Relaxed structures from a DFT study of interstitial H near the interface of HfO2 on GaAs(110)

They can include metastable forms and reference structures, such as a clean host or a free molecule. Learned potentials proposed many of the starting structures, and made any amorphous part.

A periodic cell (As48Ga48H5Hf39O78, charge -1), relaxed in r2SCAN:
218
Lattice="11.3358 0 0 0 12.0234 0 -0.0142 0.5917 27.5038" pbc="T T T"
Ga 8.221 2.279 0.124
As 1.238 0.115 0.298
As 6.904 4.38 0.281
Ga 2.823 2.056 0.434
As 1.309 4.054 0.424
Ga 8.683 10.396 0.489
Ga 8.498 6.181 0.636
As 7.333 8.337 0.648
Ga 2.653 10.165 0.575
As 1.287 8.086 0.697
Ga 2.63 6.034 0.805
Ga 5.853 0.198 2.196
As 9.807 2.185 2.204
Ga 0.015 0.235 2.409
As 4.285 2.119 2.412
Ga 5.642 4.175 2.402
As 4.318 10.262 2.354
Ga 11.298 4.096 2.463
As 4.315 6.206 2.509
Ga 5.685 8.243 2.502
As 9.941 6.157 2.571
As 9.93 10.278 2.563
Ga 11.228 8.237 2.674
Ga 8.503 2.153 4.326
As 1.409 0.237 4.442
As 7.078 0.162 4.352
Ga 2.893 2.178 4.444
As 7.053 4.138 4.408
As 1.447 4.165 4.405
As 1.505 8.285 4.448
Ga 2.876 10.302 4.38
Ga 2.815 6.221 4.512
Ga 8.415 6.161 4.492
As 7.093 8.226 4.489
Ga 8.537 10.234 4.592
As 9.932 2.151 6.341
Ga 5.679 0.183 6.373
Ga 0.004 4.184 6.405
Ga 5.667 4.181 6.448
H 1.345 6.265 6.442
As 4.244 10.216 6.426
As 4.257 2.176 6.475
As 9.819 6.115 6.468
As 4.273 6.195 6.494
Ga 0.405 7.623 6.518
Ga 5.669 8.206 6.477
As 10.068 9.998 6.477
Ga 11.272 12.12 6.45
Ga 8.506 2.171 8.34
As 1.451 4.188 8.396
Ga 8.593 10.184 8.409
As 7.12 12.168 8.359
As 1.385 0.186 8.473
Ga 2.822 2.165 8.476
As 7.069 4.162 8.465
Ga 2.863 6.2 8.52
Ga 8.455 6.186 8.478
As 7.086 8.226 8.48
Ga 2.835 10.244 8.455
As 1.489 8.214 8.608
As 9.966 2.198 10.335
Ga 5.688 12.187 10.338
Ga 0.056 4.192 10.371
As 4.234 2.141 10.488
Ga 5.627 4.159 10.46
As 4.28 6.193 10.547
As 9.925 6.175 10.451
Ga 5.645 8.235 10.461
As 4.207 10.225 10.476
As 9.976 10.165 10.499
Ga 0.016 12.201 10.533
Ga 0.037 8.158 10.557
As 7.276 12.188 12.219
Ga 8.502 2.274 12.259
As 1.518 4.171 12.342
Ga 8.387 6.215 12.359
As 7.038 4.187 12.451
As 7.024 8.232 12.468
Ga 8.568 10.125 12.491
Ga 2.739 10.211 12.493
Ga 2.904 2.127 12.582
As 1.456 8.113 12.589
As 1.361 12.229 12.639
Ga 2.977 6.141 12.658
Ga 5.667 12.108 13.936
As 10.019 2.33 14.219
Ga 11.322 4.493 14.159
As 9.67 6.24 14.417
Ga 11.181 8.195 14.426
As 4.151 10.233 14.419
Ga 5.695 4.161 14.527
Ga 5.65 8.251 14.52
As 4.334 2.068 14.576
Ga 11.131 12.219 14.626
As 9.791 10.19 14.688
As 4.301 6.183 14.775
H 8.96 2.378 15.301
O 1.155 5.045 15.445
O 6.493 11.693 15.597
H 6.589 8.487 15.746
O 7.028 4.131 15.961
O 0.407 8.02 16.33
O 0.085 0.722 16.521
Hf 4.37 11.942 16.614
Hf 8.332 5.621 16.735
Hf 1.564 6.26 16.829
O 8.662 7.908 17.218
O 9.074 3.83 17.31
Hf 10.242 9.079 17.327
O 6.534 6.31 17.432
Hf 7.233 11.622 17.384
O 3.086 1.2 17.48
O 5.859 1.207 17.471
O 2.734 10.763 17.48
Hf 10.395 2.338 17.637
Hf 6.927 2.878 17.622
O 3.235 7.504 17.633
O 8.534 1.322 17.697
O 2.889 4.931 17.722
O 5.094 3.793 17.85
O 5.377 10.524 17.775
O 8.98 10.671 17.821
Hf 4.638 5.958 18.003
O 0.237 5.544 18.058
Hf 1.299 12.2 18.063
O 1.084 2.481 18.204
Hf 3.214 3.033 18.386
Hf 3.708 9.309 18.477
O 8.718 5.963 18.746
O 0.073 10.433 18.675
Hf 7.423 7.583 18.928
O 10.813 0.95 19.136
O 10.63 7.953 19.057
O 5.281 7.774 19.229
O 7.248 11.808 19.494
Hf 10.547 5.948 19.647
Hf 9.323 11.714 19.604
O 7.159 3.236 19.659
O 10.421 3.478 19.68
O 2.155 9.081 19.862
O 7.695 9.29 19.885
O 1.932 0.684 19.99
O 4.35 2.151 20.042
O 4.923 5.241 19.979
O 2.26 3.755 20.058
O 4.206 10.379 20.218
Hf 0.721 2.423 20.438
Hf 0.165 9.168 20.372
Hf 6.28 10.491 20.651
O 7.253 6.834 20.828
Hf 8.78 3.407 20.933
O 8.929 1.265 20.974
Hf 5.533 3.464 20.971
O 0.673 6.398 21.043
O 10.132 10.616 21.087
Hf 3.492 0.6 21.245
O 9.41 5.298 21.235
Hf 5.262 6.803 21.264
O 3.289 7.075 21.446
Hf 2.265 5.175 21.561
O 5.423 12.111 21.621
O 10.046 8.049 21.684
Hf 3.126 9.172 21.743
O 5.293 8.834 21.877
O 0.162 1.29 22.086
O 0.885 3.709 22.112
O 7.22 4.346 22.122
O 4.111 4.293 22.246
O 1.141 8.928 22.233
O 7.536 10.865 22.342
O 2.892 1.881 22.581
Hf 8.178 6.272 22.585
O 3.051 11.068 22.569
O 5.93 2.323 22.708
Hf 9.197 9.583 22.743
Hf 9.666 0.899 22.866
O 9.326 2.998 22.854
Hf 0.202 7.256 23.069
O 5.873 6.511 23.182
O 7.741 8.277 23.341
O 1.782 5.897 23.382
Hf 6.257 12.28 23.413
O 9.992 6.061 23.622
Hf 0.936 2.432 23.749
O 10.028 11.15 23.801
Hf 5.796 8.653 23.918
O 3.534 8.819 23.936
O 7.912 1.145 24.049
Hf 4.225 3.051 23.965
Hf 7.607 3.191 24.018
O 10.258 8.609 24.182
O 5.535 10.608 24.303
O 4.586 0.965 24.491
O 7.813 5.337 24.487
O 10.706 1.457 24.614
Hf 3.403 11.396 24.561
O 1.717 12.463 24.664
O 2.422 3.227 24.83
O 4.011 5.047 24.795
O 0.18 4.231 24.889
O 5.924 3.535 25.016
Hf 5.823 5.686 25.213
O 0.882 7.285 25.161
Hf 2.034 5.262 25.296
O 0.962 9.893 25.312
Hf 9.819 5.1 25.389
Hf 11.303 11.682 25.406
O 5.684 7.626 25.567
Hf 2.548 8.547 25.67
O 8.822 3.381 25.779
Hf 10.73 8.59 26.093
O 3.419 10.324 26.306
O 3.113 6.778 26.418
O 9.739 6.803 26.567
O 10.011 10.443 26.6
H 3.865 2.635 26.779
H 6.42 8.905 26.955
As 7.032 0.726 27.486

A periodic cell (As48Ga48H5Hf39O78, charge -1), relaxed in r2SCAN:
218
Lattice="11.3358 0 0 0 12.0234 0 -0.0142 0.5917 27.5038" pbc="T T T"
Ga 8.213 2.267 0.13
As 1.238 0.109 0.299
As 6.897 4.373 0.287
Ga 2.825 2.05 0.429
As 1.313 4.049 0.408
Ga 8.689 10.385 0.487
Ga 8.495 6.17 0.637
As 7.336 8.33 0.649
Ga 2.652 10.159 0.58
As 1.289 8.078 0.709
Ga 2.634 6.025 0.81
Ga 5.853 0.19 2.191
As 9.785 2.166 2.21
Ga 0.012 0.237 2.409
As 4.303 2.114 2.396
Ga 11.281 4.068 2.43
Ga 5.641 4.189 2.418
As 4.303 10.255 2.37
As 4.303 6.221 2.528
Ga 5.678 8.243 2.491
As 9.939 6.139 2.571
As 9.948 10.26 2.557
Ga 11.239 8.209 2.691
As 7.076 0.184 4.348
As 1.492 4.096 4.305
As 1.409 0.211 4.44
Ga 2.923 2.124 4.423
Ga 8.552 2.155 4.392
As 7.066 4.129 4.414
Ga 2.844 10.247 4.397
Ga 2.789 6.174 4.544
Ga 8.421 6.156 4.498
As 1.446 8.23 4.54
As 7.08 8.213 4.485
Ga 8.485 10.233 4.52
As 10.038 2.388 6.336
Ga 5.677 0.171 6.37
Ga 11.276 0.293 6.449
Ga 5.681 4.174 6.448
Ga 0.413 4.734 6.397
H 1.368 6.087 6.362
As 4.235 10.206 6.427
As 4.264 2.168 6.471
As 4.279 6.178 6.5
As 9.832 6.249 6.472
Ga 5.658 8.202 6.478
Ga 11.32 8.204 6.522
As 9.946 10.247 6.489
Ga 8.556 2.186 8.27
As 7.114 0.179 8.361
Ga 2.807 10.2 8.443
Ga 2.852 2.122 8.487
As 1.497 4.141 8.483
As 7.081 4.159 8.461
Ga 2.862 6.165 8.52
Ga 8.457 6.189 8.477
As 1.435 8.166 8.509
As 7.073 8.222 8.487
Ga 8.532 10.203 8.488
As 1.385 12.193 8.473
As 9.951 2.194 10.326
Ga 5.681 12.188 10.339
Ga 0.042 4.179 10.4
Ga 5.625 4.177 10.447
As 4.246 2.145 10.501
As 4.273 6.218 10.548
As 9.923 6.171 10.452
Ga 0.048 8.145 10.523
Ga 5.641 8.248 10.474
As 4.189 10.225 10.466
As 9.989 10.162 10.509
Ga 0.016 12.213 10.534
Ga 8.489 2.268 12.247
As 7.273 12.175 12.218
As 1.514 4.168 12.36
As 7.029 4.189 12.446
Ga 8.386 6.211 12.361
As 7.026 8.232 12.475
Ga 8.574 10.12 12.501
Ga 2.736 10.211 12.492
Ga 2.904 2.128 12.588
As 1.453 8.113 12.572
As 1.359 12.23 12.64
Ga 2.973 6.143 12.66
Ga 5.667 12.101 13.937
As 10.003 2.324 14.215
Ga 11.316 4.482 14.173
As 9.67 6.237 14.418
Ga 11.181 8.191 14.419
As 4.146 10.229 14.42
Ga 5.694 4.161 14.527
Ga 5.646 8.249 14.525
As 4.338 2.064 14.578
Ga 11.129 12.221 14.626
As 9.797 10.188 14.691
As 4.296 6.181 14.776
H 8.943 2.37 15.295
O 1.147 5.029 15.462
O 6.493 11.686 15.598
H 6.583 8.485 15.753
O 7.027 4.13 15.961
O 0.407 8.014 16.325
O 0.086 0.723 16.52
Hf 4.371 11.939 16.615
Hf 8.332 5.619 16.736
Hf 1.565 6.256 16.834
O 8.664 7.905 17.219
O 9.075 3.828 17.31
Hf 10.244 9.075 17.327
O 6.535 6.309 17.434
Hf 7.234 11.619 17.385
O 3.087 1.197 17.48
O 5.86 1.204 17.47
O 2.735 10.759 17.483
Hf 10.396 2.336 17.64
Hf 6.928 2.875 17.622
O 3.237 7.501 17.637
O 8.535 1.319 17.697
O 2.891 4.928 17.726
O 5.378 10.521 17.777
O 8.982 10.667 17.821
O 5.096 3.79 17.852
Hf 4.64 5.955 18.007
O 0.242 5.543 18.068
Hf 1.299 12.197 18.064
O 1.085 2.477 18.207
Hf 3.216 3.03 18.388
Hf 3.71 9.306 18.479
O 8.718 5.96 18.747
O 0.075 10.429 18.675
Hf 7.425 7.581 18.93
O 10.814 0.945 19.136
O 10.63 7.951 19.058
O 5.283 7.771 19.232
O 7.249 11.804 19.495
Hf 9.324 11.709 19.605
O 7.161 3.232 19.66
O 10.421 3.472 19.681
Hf 10.546 5.947 19.652
O 2.156 9.078 19.865
O 7.698 9.287 19.888
O 1.933 0.679 19.991
O 4.351 2.147 20.043
O 4.925 5.237 19.981
O 2.262 3.751 20.06
O 4.207 10.375 20.221
Hf 0.722 2.419 20.439
Hf 0.166 9.165 20.374
Hf 6.282 10.487 20.653
O 7.254 6.83 20.831
Hf 8.781 3.402 20.935
O 8.929 1.26 20.976
Hf 5.534 3.459 20.973
O 0.674 6.396 21.046
O 10.134 10.613 21.088
Hf 3.493 0.595 21.246
O 9.411 5.293 21.238
Hf 5.263 6.799 21.266
O 3.291 7.071 21.448
Hf 2.266 5.172 21.561
O 5.425 12.107 21.623
O 10.047 8.045 21.685
Hf 3.127 9.168 21.745
O 5.294 8.83 21.88
O 0.162 1.286 22.087
O 0.886 3.705 22.112
O 7.221 4.341 22.124
O 4.111 4.288 22.246
O 1.142 8.925 22.235
O 7.538 10.86 22.344
O 2.893 1.876 22.581
Hf 8.178 6.267 22.588
O 3.054 11.063 22.572
O 5.93 2.318 22.71
Hf 9.198 9.578 22.745
Hf 9.667 0.893 22.867
O 9.326 2.993 22.857
Hf 0.203 7.253 23.071
O 5.874 6.506 23.184
O 7.743 8.272 23.344
O 1.782 5.895 23.381
Hf 6.258 12.275 23.415
O 9.993 6.058 23.625
Hf 0.936 2.428 23.749
O 10.031 11.144 23.802
Hf 5.799 8.648 23.92
O 3.534 8.816 23.94
Hf 4.226 3.046 23.965
Hf 7.608 3.186 24.022
O 7.913 1.139 24.051
O 10.259 8.604 24.185
O 5.537 10.603 24.305
O 4.586 0.959 24.492
O 7.813 5.331 24.49
O 10.708 1.451 24.616
Hf 3.405 11.389 24.564
O 1.719 12.456 24.665
O 2.423 3.222 24.829
O 4.013 5.042 24.794
O 0.18 4.224 24.885
O 5.924 3.529 25.019
Hf 5.824 5.681 25.217
O 0.886 7.281 25.166
Hf 2.036 5.257 25.295
O 0.965 9.885 25.321
Hf 9.82 5.093 25.39
Hf 11.306 11.676 25.408
O 5.686 7.621 25.569
Hf 2.552 8.541 25.676
O 8.819 3.376 25.785
Hf 10.733 8.582 26.096
O 3.421 10.319 26.311
O 3.117 6.772 26.42
O 9.74 6.795 26.569
O 10.014 10.436 26.6
H 3.864 2.623 26.773
H 6.426 8.903 26.954
As 7.032 0.707 27.482

A periodic cell (As48Ga48H5Hf39O78, net moment 1 μB), relaxed in r2SCAN:
218
Lattice="11.3358 0 0 0 12.0234 0 -0.0142 0.5917 27.5038" pbc="T T T"
Ga 8.17 2.255 0.084
As 1.241 0.108 0.298
As 6.877 4.366 0.279
Ga 2.821 2.05 0.424
As 1.306 4.038 0.414
Ga 8.653 10.389 0.458
Ga 8.473 6.163 0.618
As 7.315 8.322 0.649
Ga 2.644 10.15 0.565
As 1.273 8.082 0.702
Ga 2.607 6.029 0.76
Ga 5.838 0.188 2.192
As 9.761 2.143 2.163
Ga 0.009 0.23 2.397
As 4.289 2.119 2.407
Ga 11.233 4.05 2.401
Ga 5.645 4.172 2.411
As 4.315 6.212 2.423
As 4.298 10.246 2.363
As 9.928 6.141 2.544
Ga 5.686 8.25 2.508
As 9.919 10.276 2.529
Ga 11.198 8.227 2.657
Ga 2.65 6.164 4.213
Ga 8.511 2.16 4.307
As 1.376 4.102 4.335
As 1.436 0.211 4.424
As 7.073 0.174 4.351
Ga 2.913 2.169 4.43
As 7.073 4.156 4.424
Ga 2.866 10.232 4.392
Ga 8.473 6.159 4.505
As 1.411 8.235 4.501
As 7.102 8.2 4.502
Ga 8.497 10.229 4.509
H 3.56 6.118 5.606
As 9.94 2.183 6.344
Ga 5.687 0.186 6.375
Ga 0.032 4.186 6.388
As 4.256 10.212 6.431
Ga 0.036 0.194 6.454
As 4.272 2.187 6.472
Ga 5.781 4.112 6.512
As 9.938 6.184 6.467
Ga 0.026 8.188 6.524
Ga 5.77 8.288 6.544
As 9.962 10.205 6.492
As 4.621 6.199 6.958
Ga 8.573 2.16 8.394
As 1.482 4.204 8.376
As 7.134 12.191 8.368
As 1.429 0.189 8.495
Ga 2.862 2.176 8.481
As 7.167 4.149 8.51
Ga 8.537 6.194 8.482
As 1.466 8.19 8.514
As 7.172 8.246 8.534
Ga 2.854 10.22 8.459
Ga 8.603 10.221 8.537
Ga 2.881 6.201 8.648
Ga 5.698 12.198 10.347
As 10.028 2.197 10.368
Ga 0.095 4.208 10.374
As 4.26 2.162 10.492
Ga 5.656 4.18 10.467
As 9.963 6.181 10.47
Ga 0.082 8.153 10.546
Ga 5.676 8.246 10.487
As 4.223 10.224 10.48
As 10.044 10.183 10.541
As 4.293 6.216 10.638
Ga 0.077 12.216 10.575
As 7.297 12.195 12.216
Ga 8.526 2.282 12.27
As 1.55 4.183 12.347
Ga 8.411 6.221 12.373
As 7.06 4.196 12.455
As 7.056 8.241 12.485
Ga 8.595 10.137 12.512
Ga 2.766 10.209 12.512
Ga 2.934 2.144 12.596
As 1.479 8.119 12.593
Ga 2.997 6.151 12.746
As 1.408 12.237 12.667
Ga 5.688 12.114 13.939
As 10.042 2.343 14.223
Ga 0.008 4.507 14.159
As 9.688 6.246 14.424
Ga 11.187 8.208 14.425
As 4.183 10.232 14.424
Ga 5.721 4.165 14.536
Ga 5.689 8.264 14.544
As 4.362 2.076 14.577
Ga 11.146 12.231 14.634
As 9.806 10.205 14.692
As 4.354 6.191 14.823
H 8.993 2.389 15.315
O 1.196 5.088 15.415
O 6.508 11.701 15.595
H 6.633 8.512 15.761
O 7.044 4.13 15.96
O 0.41 8.035 16.323
O 0.084 0.727 16.52
Hf 4.372 11.949 16.621
Hf 8.34 5.627 16.745
Hf 1.554 6.272 16.842
O 8.669 7.904 17.218
O 9.07 3.833 17.323
Hf 10.245 9.08 17.334
O 6.539 6.31 17.432
Hf 7.236 11.624 17.386
O 3.081 1.207 17.471
O 5.855 1.207 17.473
O 2.734 10.768 17.476
Hf 10.392 2.344 17.646
Hf 6.925 2.88 17.622
O 3.223 7.51 17.631
O 8.532 1.323 17.693
O 2.876 4.939 17.729
O 5.088 3.796 17.837
O 5.376 10.527 17.775
O 8.979 10.669 17.82
O 0.202 5.532 18.028
Hf 4.633 5.962 17.987
Hf 1.298 12.203 18.062
O 1.081 2.482 18.204
Hf 3.209 3.038 18.384
Hf 3.704 9.312 18.475
O 0.07 10.435 18.676
O 8.712 5.968 18.755
Hf 7.418 7.587 18.928
O 10.811 0.952 19.137
O 10.641 7.947 19.051
O 5.274 7.777 19.221
O 7.248 11.81 19.493
Hf 10.544 5.938 19.643
Hf 9.322 11.713 19.604
O 7.154 3.237 19.656
O 10.42 3.48 19.683
O 2.151 9.083 19.86
O 7.693 9.291 19.888
O 1.928 0.683 19.988
O 4.342 2.152 20.037
O 4.916 5.239 19.971
O 2.252 3.757 20.056
O 4.198 10.386 20.215
Hf 0.718 2.42 20.44
Hf 0.161 9.168 20.372
Hf 6.274 10.494 20.645
O 7.243 6.834 20.824
Hf 8.775 3.406 20.93
O 8.924 1.266 20.973
Hf 5.525 3.466 20.963
O 0.666 6.394 21.037
O 10.128 10.616 21.085
Hf 3.489 0.597 21.239
O 9.402 5.298 21.232
Hf 5.251 6.804 21.253
O 3.28 7.074 21.442
Hf 2.261 5.174 21.555
O 5.421 12.114 21.617
O 10.039 8.048 21.677
Hf 3.119 9.172 21.738
O 5.284 8.835 21.871
O 0.153 1.288 22.088
O 0.883 3.706 22.114
O 7.21 4.345 22.115
O 4.101 4.288 22.24
O 1.134 8.925 22.233
O 7.528 10.865 22.34
O 2.885 1.874 22.58
Hf 8.166 6.27 22.578
O 3.048 11.067 22.569
O 5.924 2.322 22.707
Hf 9.185 9.583 22.733
Hf 9.654 0.9 22.864
O 9.314 2.999 22.856
Hf 0.187 7.254 23.059
O 5.859 6.509 23.175
O 7.731 8.273 23.332
O 1.769 5.902 23.376
Hf 6.25 12.276 23.411
O 9.979 6.059 23.618
Hf 0.928 2.425 23.747
O 10.02 11.147 23.797
Hf 5.792 8.652 23.91
O 3.524 8.816 23.929
Hf 4.213 3.047 23.956
Hf 7.583 3.189 24.001
O 7.902 1.144 24.051
O 10.237 8.606 24.177
O 5.526 10.605 24.302
O 4.58 0.964 24.491
O 7.798 5.33 24.481
O 10.696 1.454 24.616
Hf 3.4 11.397 24.557
O 1.705 12.452 24.667
O 2.413 3.218 24.834
O 3.995 5.044 24.779
O 0.166 4.223 24.883
O 5.909 3.534 25.016
Hf 5.805 5.686 25.196
O 0.857 7.281 25.161
Hf 2.019 5.254 25.277
O 0.94 9.881 25.317
Hf 9.802 5.09 25.376
Hf 11.287 11.677 25.396
O 5.681 7.625 25.561
Hf 2.529 8.545 25.646
O 8.8 3.373 25.78
Hf 10.71 8.58 26.081
O 3.401 10.315 26.303
O 3.093 6.775 26.389
O 9.718 6.789 26.564
O 9.988 10.438 26.595
H 3.872 2.624 26.784
H 6.373 8.887 26.978
As 6.98 0.7 27.468

A periodic cell (As48Ga48H5Hf39O78, net moment 1 μB), relaxed in r2SCAN:
218
Lattice="11.3358 0 0 0 12.0234 0 -0.0142 0.5917 27.5038" pbc="T T T"
Ga 8.211 2.263 0.098
As 1.261 0.106 0.297
As 6.901 4.365 0.276
Ga 2.845 2.046 0.431
As 1.334 4.037 0.426
Ga 8.685 10.379 0.471
Ga 8.499 6.16 0.623
As 7.338 8.318 0.646
Ga 2.665 10.15 0.572
As 1.295 8.079 0.711
Ga 2.631 6.027 0.787
Ga 5.854 0.183 2.197
As 9.818 2.169 2.182
Ga 0.03 0.229 2.396
As 4.306 2.113 2.414
Ga 11.305 4.079 2.441
Ga 5.675 4.163 2.406
As 4.316 10.239 2.372
As 9.956 6.138 2.548
As 4.338 6.197 2.474
Ga 5.706 8.241 2.504
As 9.957 10.264 2.537
Ga 11.24 8.212 2.68
Ga 8.528 2.16 4.299
As 1.439 0.2 4.426
As 7.088 0.178 4.35
Ga 2.926 2.144 4.442
As 1.455 4.123 4.394
As 7.086 4.151 4.417
Ga 2.82 6.159 4.403
Ga 2.878 10.225 4.408
Ga 8.492 6.147 4.499
As 1.454 8.202 4.528
As 7.139 8.199 4.481
Ga 8.516 10.234 4.501
As 9.934 2.183 6.34
Ga 5.695 0.204 6.372
Ga 0.036 4.175 6.398
Ga 5.676 4.202 6.441
As 4.279 10.235 6.431
Ga 0.029 0.189 6.454
As 4.273 2.192 6.475
As 9.945 6.178 6.468
As 4.123 6.42 6.495
H 3.169 7.732 6.5
Ga 0.034 8.186 6.532
Ga 5.76 8.274 6.483
As 9.96 10.198 6.49
Ga 8.518 2.192 8.357
As 1.453 4.163 8.398
Ga 2.848 10.199 8.447
As 7.122 12.195 8.365
Ga 2.854 2.151 8.477
As 7.09 4.193 8.454
Ga 8.528 6.184 8.472
As 1.434 8.182 8.545
As 7.13 8.21 8.498
Ga 8.564 10.204 8.51
As 1.418 12.193 8.492
Ga 2.83 6.169 8.6
As 9.976 2.201 10.343
Ga 5.684 12.191 10.344
Ga 0.062 4.193 10.385
As 4.247 2.152 10.49
Ga 5.643 4.169 10.454
As 9.938 6.173 10.469
Ga 5.655 8.239 10.465
As 4.208 10.218 10.473
As 9.995 10.175 10.53
Ga 0.032 12.211 10.55
As 4.281 6.201 10.567
Ga 0.042 8.156 10.553
As 7.273 12.189 12.22
Ga 8.502 2.274 12.263
As 1.528 4.17 12.343
As 7.038 4.189 12.449
Ga 8.388 6.213 12.37
As 7.03 8.231 12.468
Ga 8.566 10.131 12.512
Ga 2.745 10.208 12.501
Ga 2.915 2.132 12.591
As 1.459 8.116 12.583
As 1.374 12.232 12.646
Ga 2.973 6.144 12.686
Ga 5.667 12.11 13.941
As 10.021 2.334 14.214
Ga 11.326 4.495 14.158
As 9.674 6.24 14.417
Ga 11.179 8.198 14.424
As 4.158 10.23 14.419
Ga 5.698 4.162 14.531
Ga 5.656 8.253 14.523
As 4.338 2.072 14.579
Ga 11.13 12.224 14.631
As 9.794 10.194 14.688
As 4.313 6.186 14.778
H 8.967 2.385 15.3
O 1.171 5.062 15.426
O 6.493 11.691 15.596
H 6.605 8.489 15.739
O 7.029 4.13 15.956
O 0.406 8.024 16.321
O 0.084 0.723 16.517
Hf 4.371 11.939 16.622
Hf 8.332 5.623 16.738
Hf 1.561 6.262 16.831
O 8.663 7.902 17.215
O 9.068 3.829 17.312
Hf 10.242 9.074 17.333
O 6.532 6.309 17.43
Hf 7.237 11.623 17.383
O 3.083 1.198 17.476
O 5.856 1.205 17.471
O 2.734 10.76 17.48
Hf 10.392 2.34 17.644
Hf 6.926 2.876 17.62
O 3.232 7.501 17.631
O 8.531 1.321 17.688
O 2.884 4.929 17.719
O 5.092 3.792 17.846
O 5.377 10.521 17.777
O 8.982 10.667 17.817
O 0.222 5.535 18.04
Hf 4.636 5.954 18.003
Hf 1.297 12.198 18.062
O 1.082 2.476 18.204
Hf 3.211 3.031 18.384
Hf 3.706 9.305 18.477
O 8.715 5.962 18.748
O 0.07 10.429 18.677
Hf 7.421 7.582 18.928
O 10.811 0.945 19.134
O 10.634 7.946 19.054
O 5.279 7.771 19.229
O 7.251 11.805 19.491
Hf 10.547 5.938 19.642
Hf 9.326 11.704 19.605
O 7.159 3.231 19.656
O 10.421 3.473 19.678
O 2.155 9.076 19.863
O 7.698 9.288 19.884
O 1.93 0.679 19.989
O 4.345 2.147 20.04
O 4.919 5.237 19.977
O 2.256 3.753 20.055
O 4.203 10.378 20.218
Hf 0.721 2.417 20.439
Hf 0.166 9.161 20.373
Hf 6.279 10.488 20.646
O 7.251 6.83 20.827
Hf 8.779 3.4 20.93
O 8.931 1.259 20.975
Hf 5.531 3.459 20.965
O 0.672 6.392 21.039
O 10.134 10.61 21.089
Hf 3.493 0.593 21.241
O 9.409 5.292 21.231
Hf 5.26 6.8 21.261
O 3.288 7.071 21.447
Hf 2.266 5.17 21.557
O 5.426 12.11 21.616
O 10.045 8.043 21.683
Hf 3.126 9.168 21.741
O 5.293 8.831 21.875
O 0.163 1.284 22.088
O 0.889 3.702 22.114
O 7.219 4.341 22.117
O 4.108 4.285 22.242
O 1.141 8.923 22.235
O 7.535 10.858 22.34
O 2.893 1.871 22.583
Hf 8.179 6.266 22.579
O 3.056 11.063 22.572
O 5.932 2.318 22.707
Hf 9.196 9.578 22.741
Hf 9.666 0.896 22.866
O 9.324 2.994 22.855
Hf 0.201 7.25 23.064
O 5.87 6.506 23.181
O 7.743 8.269 23.339
O 1.779 5.893 23.379
Hf 6.26 12.273 23.408
O 9.993 6.054 23.618
Hf 0.941 2.422 23.748
O 10.031 11.143 23.801
Hf 5.803 8.651 23.913
O 3.536 8.813 23.934
Hf 4.223 3.044 23.96
Hf 7.597 3.185 24.006
O 7.912 1.139 24.05
O 10.255 8.601 24.183
O 5.537 10.603 24.303
O 4.59 0.96 24.492
O 7.811 5.327 24.481
O 10.71 1.451 24.617
Hf 3.411 11.392 24.56
O 1.718 12.45 24.667
O 2.424 3.217 24.836
O 4.007 5.044 24.784
O 0.181 4.224 24.893
O 5.92 3.532 25.016
Hf 5.818 5.684 25.197
O 0.883 7.278 25.166
Hf 2.033 5.254 25.287
O 0.962 9.879 25.323
Hf 9.814 5.089 25.378
Hf 11.303 11.674 25.399
O 5.688 7.623 25.565
Hf 2.553 8.541 25.66
O 8.816 3.37 25.78
Hf 10.734 8.577 26.087
O 3.423 10.313 26.308
O 3.116 6.772 26.413
O 9.741 6.786 26.566
O 10.011 10.433 26.6
H 3.891 2.623 26.785
H 6.412 8.879 26.963
As 7.025 0.704 27.487
